PBEsol run on β-triuranium octoxide, U-site Hf (site 1 of 3), 1 in every 12 substituted finished: substitutional energy = -0.2 eV
r2SCAN run on Mg2Sc3Ag3 (space group P-1), neutral Ag-on-Sc antisite (next to 6 Ag, 4 Mg and 4 Sc), simulation box of 32 atoms finished: mean outward relaxation of the nearest neighbours around the defect = -0.006 Å, largest host-atom relaxation distance = 0.149 Å
HSE06 run on BaLaFeO4 (space group I4mm), (100) surface, 9.4 Å thin film (remark: doubtful: it includes the strain energy of another functional's geometry) finished: surface energy per unit area = 0.9 J/m2
PBEsol run on ordered Nb2WSi0.5Ge1.5 (space group Amm2) finished: bulk modulus K = 213 GPa
r²SCAN+rVV10 run on ordered RbI1.75Cl0.25 (space group Amm2) (remark: doubtful: the cell and its end members may not have kept one structure) finished: alloy formation enthalpy from the I4/mmm parent compounds RbCl2 and RbI2 = 19.78 meV atom⁻¹
HISS run on Zr2NbPd (space group P4/mmm), (110) surface, 9.5 Å thin film finished: density of states within about 0.2 eV of the Fermi energy = 0.767 states/eV per atom
PBEsol run on Li3Ba2TaN4 (space group C2/c) finished: computed energy gap = 2.5 eV
r²SCAN+D3(BJ) run on AsSeS (space group P1), neutral As vacancy (site 2 of 2), 36-atom cell finished: computed maximum bandgap in the neighbourhood of the Fermi energy = 1.116 eV, computed HOMO-LUMO gap = 0.000 eV
HSE06 run on BaZnCl4 (space group Pbcn) finished: computed maximum bandgap in the neighbourhood of the Fermi energy = 6.216 eV, computed HOMO-LUMO gap = 6.216 eV
r2SCAN run on BaTi4O6 (space group P4/mmm), neutral O vacancy (4-fold site), 33-atom cell, from the pure elements finished: formation energy E_f = 7.0 eV
LDA run on CuC3NH4I, neutral N vacancy in a sheet, simulation box of 40 atoms finished: work function Φ = 4.9 eV
PBEsol run on Hf2Zr2Al3 (space group Cmmm), neutral Zr vacancy, 28-atom supercell, referenced to the pure elements finished: formation energy E_f = 3.9 eV
r2SCAN run on ordered In0.125Al0.875As (space group Pmm2), neutral As vacancy (site 5 of 6), 32-atom supercell, referenced to the pure elements finished: formation energy E_f = 4.7 eV
PBEsol run on NaAcPo2 (space group R-3m) finished: ΔHf = -1.1 eV per atom
HSE06 run on CoPd (space group P3m1), Li substituting for Pd (site 3 of 6), 16.7% Li finished: maximum spin magnetic moment on a single atom = 2.370 μB
LDA run on In2Ga5Sb7 (space group Cm) (remark: doubtful: the k-points may have missed a band edge, or a crossing of bands) finished: computed HOMO-LUMO gap = 0.049 eV